Simulation summary

When an O atom (neighbours Zn at 1.96 Å (which has 4 O), Zn at 2.03 Å (4 O), In at 2.19 Å (6 O), In at 2.23 Å (6 O); 2.58 Å from the defect) at an O vacancy (charge +2; the missing O was bonded to 1 Ga and 2 Zn; nearest metals Zn at 2.2 Å, Ga at 2.5 Å, Zn at 2.8 Å, Ga at 3.1 Å and Ga at 3.5 Å) in am-InGaZnO₄ (1 eV broadening, energies calibrated against the measured ZnO peak) is calculated with r²SCAN with half a core hole (remark: such values missed their lab check; a learned potential made the glass), the O K-edge absorption onset at a cross section of 0.25 Mb is 531.66 eV, the spectral centroid E_c of the oxygen K-edge absorption in the range 528 to 548 eV is 538.64 eV, the O K-edge XAS peak position (1st of 3 peaks) is 533.9 eV, the energy position of oxygen K-edge XANES peak 2 of 3 is 538.2 eV and the photon energy at the 3rd of 3 O K-edge absorption maxima is 542.3 eV.
When an O atom (neighbours Zn at 1.93 Å (which has 4 O), Zn at 1.94 Å (4 O), Zn at 1.96 Å (4 O), In at 2.09 Å (5 O); 2.98 Å from the defect) at an O vacancy (charge +2; the missing O was bonded to 2 In and 2 Zn; nearest metals Zn at 2.2 Å, Zn at 2.7 Å, In at 2.9 Å, Ga at 3.1 Å and Ga at 3.1 Å) in amorphous phase of In-Ga-Zn-O with 3:1:1 cation stoichiometry (1 eV broadening, energies calibrated against the measured ZnO peak) is calculated with r²SCAN with half a core hole (remark: such values missed their lab check; a learned potential made the glass), the O K-edge absorption onset at a cross section of 0.25 Mb is 531.97 eV, the spectral centroid E_c of the oxygen K-edge absorption in the range 528 to 548 eV is 539.02 eV, the O K-edge XAS peak position (1st of 2 peaks) is 535.7 eV and the energy position of oxygen K-edge XANES peak 2 of 2 is 542.0 eV.
When an O atom (neighbours Ga at 1.88 Å (which has 5 O), In at 2.15 Å (5 O), In at 2.16 Å (5 O), In at 2.33 Å (7 O)) in amorphous In-Ga oxide (In:Ga = 1:1) (defect-free, quenched sample 1, 1 eV broadening, energy scale calibrated to ZnO's measured peak) is calculated with r²SCAN with half a core hole (remark: such values missed their lab check; a learned potential made the glass), the O K-edge absorption onset at a cross section of 0.25 Mb is 531.92 eV, the spectral centroid E_c of the oxygen K-edge absorption in the range 528 to 548 eV is 538.86 eV, the O K-edge XAS peak position (1st of 4 peaks) is 534.5 eV, the energy position of oxygen K-edge XANES peak 2 of 4 is 537.3 eV, the photon energy at the 3rd of 4 O K-edge absorption maxima is 541.1 eV and the O K-edge XANES peak energy (peak 4 of 4) is 542.6 eV.
When an O atom (neighbours Ga at 1.84 Å (which has 4 O), Zn at 1.92 Å (4 O), In at 2.17 Å (6 O), In at 2.59 Å (5 O); 2.63 Å from the defect) at an O vacancy (charge 0; the missing O was bonded to 2 In and 1 Ga; nearest metals In at 1.6 Å, In at 1.8 Å, In at 2.7 Å, Ga at 2.8 Å and Ga at 3.4 Å) in amorphous phase of In-Ga-Zn-O with 2:1:1 cation stoichiometry (1 eV broadening, energies calibrated against the measured ZnO peak) is calculated with LAK with a full core hole on r²SCAN geometries (remark: such values missed their lab check; a learned potential made the glass), the O K-edge absorption onset at a cross section of 0.25 Mb is 531.66 eV, the spectral centroid E_c of the oxygen K-edge absorption in the range 528 to 548 eV is 538.59 eV, the O K-edge XAS peak position (1st of 3 peaks) is 533.5 eV, the energy position of oxygen K-edge XANES peak 2 of 3 is 535.8 eV and the photon energy at the 3rd of 3 O K-edge absorption maxima is 543.4 eV.
When an O atom (neighbours Ga at 1.94 Å (which has 5 O), Ga at 2.01 Å (5 O), Ga at 2.04 Å (6 O), Ga at 2.04 Å (5 O)) in am-Ga₂O₃ (quenched structure 4, no defects, broadening of 1 eV, energy axis shifted so the ZnO peak matches experiment) is calculated with r²SCAN with half a core hole (remark: such values missed their lab check; a learned potential made the glass), the O K-edge absorption onset at a cross section of 0.25 Mb is 532.68 eV, the spectral centroid E_c of the oxygen K-edge absorption in the range 528 to 548 eV is 539.60 eV, the O K-edge XAS peak position (1st of 2 peaks) is 534.6 eV and the energy position of oxygen K-edge XANES peak 2 of 2 is 541.6 eV.
We ran r²SCAN with half a core hole on an O atom (neighbours Ga at 1.88 Å (which has 4 O), In at 2.05 Å (5 O), Zn at 2.18 Å (5 O), In at 2.22 Å (6 O)) in amorphous In-Ga-Zn oxide (In:Ga:Zn = 10:1:1) (defect-free, quenched sample 4, 1 eV broadening, energy scale calibrated to ZnO's measured peak) (remark: such values missed their lab check; a learned potential made the glass) and found that its O K-edge absorption onset at a cross section of 0.25 Mb is 532.14 eV, its spectral centroid E_c of the oxygen K-edge absorption in the range 528 to 548 eV is 538.96 eV, its O K-edge XAS peak position (1st of 2 peaks) is 535.4 eV and its energy position of oxygen K-edge XANES peak 2 of 2 is 537.8 eV.
When an O atom (of a hydroxyl; neighbours Zn at 2.02 Å (which has 4 O), In at 2.13 Å (5 O), In at 2.38 Å (5 O); H at 0.970 Å; 0.97 Å from the defect) at interstitial H (charge +1; as a hydroxyl; nearest metals Zn at 2.5 Å, In at 2.5 Å, Zn at 2.7 Å, In at 2.8 Å and Ga at 3.5 Å) in amorphous In-Ga-Zn oxide (In:Ga:Zn = 3:1:2) (1 eV broadening, energy scale calibrated to ZnO's measured peak) is calculated with r²SCAN with half a core hole (remark: such values missed their lab check; a learned potential made the glass; includes a lasting rearrangement of the glass), the O K-edge absorption onset at a cross section of 0.25 Mb is 533.82 eV, the spectral centroid E_c of the oxygen K-edge absorption in the range 528 to 548 eV is 540.16 eV, the O K-edge XAS peak position (1st of 3 peaks) is 536.3 eV, the energy position of oxygen K-edge XANES peak 2 of 3 is 543.5 eV and the photon energy at the 3rd of 3 O K-edge absorption maxima is 547.0 eV.
When an O atom (of a hydroxyl; neighbours In at 2.17 Å (which has 6 O), In at 2.24 Å (6 O), In at 2.28 Å (6 O); H at 0.988 Å; 0.99 Å from the defect) at interstitial H (charge +1; as a hydroxyl; nearest metals In at 2.3 Å, Ga at 2.6 Å, In at 2.6 Å, In at 2.7 Å and Ga at 2.9 Å) in amorphous In-Ga-Zn oxide (In:Ga:Zn = 2:2:1) (1 eV broadening, energy scale calibrated to ZnO's measured peak) is calculated with r²SCAN with a full core hole (remark: such values missed their lab check; a learned potential made the glass), the O K-edge absorption onset at a cross section of 0.25 Mb is 533.27 eV, the spectral centroid E_c of the oxygen K-edge absorption in the range 528 to 548 eV is 539.34 eV, the O K-edge XAS peak position (1st of 2 peaks) is 535.1 eV and the energy position of oxygen K-edge XANES peak 2 of 2 is 539.6 eV.
When an O atom (neighbours In at 2.03 Å (which has 5 O), In at 2.10 Å (6 O), In at 2.10 Å (6 O)) in a-InGaO (In:Ga = 3:1) (quenched structure 4, no defects, broadening of 1 eV, energy axis shifted so the ZnO peak matches experiment) is calculated with LAK with a full core hole on r²SCAN geometries (remark: such values missed their lab check; a learned potential made the glass), the O K-edge absorption onset at a cross section of 0.25 Mb is 531.44 eV, the spectral centroid E_c of the oxygen K-edge absorption in the range 528 to 548 eV is 537.95 eV, the O K-edge XAS peak position (1st of 2 peaks) is 533.2 eV and the energy position of oxygen K-edge XANES peak 2 of 2 is 537.5 eV.
We ran r²SCAN with half a core hole on an O atom (neighbours Ga at 1.88 Å (which has 4 O), In at 2.06 Å (5 O), In at 2.19 Å (6 O)) in amorphous phase of In-Ga-Zn-O with 1:1:2 cation stoichiometry (quenched structure 2, no defects, broadening of 1 eV, energy axis shifted so the ZnO peak matches experiment) (remark: such values missed their lab check; a learned potential made the glass) and found that its O K-edge absorption onset at a cross section of 0.25 Mb is 531.89 eV, its spectral centroid E_c of the oxygen K-edge absorption in the range 528 to 548 eV is 538.33 eV, its O K-edge XAS peak position (1st of 2 peaks) is 534.1 eV and its energy position of oxygen K-edge XANES peak 2 of 2 is 536.9 eV.
When an O atom (neighbours Ga at 1.95 Å (which has 5 O), Zn at 1.96 Å (4 O), Zn at 2.00 Å (4 O), In at 2.20 Å (5 O)) in amorphous phase of In-Ga-Zn-O with 1:3:2 cation stoichiometry (quenched structure 3, no defects, broadening of 1 eV, energy axis shifted so the ZnO peak matches experiment) is calculated with LAK with a full core hole on r²SCAN geometries (remark: such values missed their lab check; a learned potential made the glass), the O K-edge absorption onset at a cross section of 0.25 Mb is 532.27 eV, the spectral centroid E_c of the oxygen K-edge absorption in the range 528 to 548 eV is 538.70 eV, the O K-edge XAS peak position (1st of 3 peaks) is 534.3 eV, the energy position of oxygen K-edge XANES peak 2 of 3 is 537.6 eV and the photon energy at the 3rd of 3 O K-edge absorption maxima is 540.6 eV.
When an O atom (neighbours Zn at 1.93 Å (which has 4 O), In at 2.09 Å (5 O), In at 2.14 Å (6 O); 2.01 Å from the defect) at an O vacancy (charge +2; the missing O was bonded to 2 In and 2 Zn; nearest metals Zn at 1.8 Å, In at 2.3 Å, Zn at 2.9 Å, In at 2.9 Å and Zn at 3.2 Å) in amorphous In-Ga-Zn oxide (In:Ga:Zn = 2:1:2) (1 eV broadening, energy scale calibrated to ZnO's measured peak) is calculated with LAK with a full core hole on r²SCAN geometries (remark: such values missed their lab check; a learned potential made the glass), the O K-edge absorption onset at a cross section of 0.25 Mb is 530.81 eV, the spectral centroid E_c of the oxygen K-edge absorption in the range 528 to 548 eV is 538.20 eV, the O K-edge XAS peak position (1st of 6 peaks) is 531.8 eV, the energy position of oxygen K-edge XANES peak 2 of 6 is 533.8 eV, the photon energy at the 3rd of 6 O K-edge absorption maxima is 537.5 eV and the O K-edge XANES peak energy (peak 4 of 6) is 539.2 eV.
We ran r²SCAN with a full core hole on an O atom (neighbours Ga at 1.89 Å (which has 5 O), In at 2.10 Å (5 O), In at 2.18 Å (6 O)) in amorphous In-Ga-Zn oxide (In:Ga:Zn = 1:2:1) (defect-free, quenched sample 2, 1 eV broadening, energy scale calibrated to ZnO's measured peak) (remark: such values missed their lab check; a learned potential made the glass) and found that its O K-edge absorption onset at a cross section of 0.25 Mb is 531.29 eV, its spectral centroid E_c of the oxygen K-edge absorption in the range 528 to 548 eV is 538.63 eV, its O K-edge XAS peak position (1st of 3 peaks) is 533.6 eV, its energy position of oxygen K-edge XANES peak 2 of 3 is 535.8 eV and its photon energy at the 3rd of 3 O K-edge absorption maxima is 541.7 eV.
We ran r²SCAN with half a core hole on an O atom (neighbours In at 2.05 Å (which has 5 O), In at 2.10 Å (6 O), In at 2.12 Å (6 O)) in amorphous In-Ga-Zn oxide (In:Ga:Zn = 5:1:3) (defect-free, quenched sample 3, 1 eV broadening, energy scale calibrated to ZnO's measured peak) (remark: such values missed their lab check; a learned potential made the glass) and found that its O K-edge absorption onset at a cross section of 0.25 Mb is 531.12 eV, its spectral centroid E_c of the oxygen K-edge absorption in the range 528 to 548 eV is 538.50 eV, its O K-edge XAS peak position (1st of 3 peaks) is 533.2 eV, its energy position of oxygen K-edge XANES peak 2 of 3 is 536.5 eV and its photon energy at the 3rd of 3 O K-edge absorption maxima is 539.4 eV.
We ran r²SCAN with a full core hole on an O atom (neighbours Zn at 1.95 Å (which has 4 O), Zn at 1.96 Å (4 O), Zn at 1.98 Å (4 O), In at 2.30 Å (5 O)) in amorphous In-Ga-Zn oxide (In:Ga:Zn = 5:1:6) (defect-free, quenched sample 4, 1 eV broadening, energy scale calibrated to ZnO's measured peak) (remark: such values missed their lab check; a learned potential made the glass) and found that its O K-edge absorption onset at a cross section of 0.25 Mb is 532.10 eV, its spectral centroid E_c of the oxygen K-edge absorption in the range 528 to 548 eV is 538.34 eV, its O K-edge XAS peak position (1st of 2 peaks) is 535.3 eV and its energy position of oxygen K-edge XANES peak 2 of 2 is 545.1 eV.